First-principles data

DFT-PBE predicts that In3Li5O4 [No. 6] has a mean Li-site bond distance (CN = 2) of 1.844 Å.
DFT-PBE gives InLi7O4 [No. 12] a mean Li-site bond distance (CN = 2) of 1.844 Å.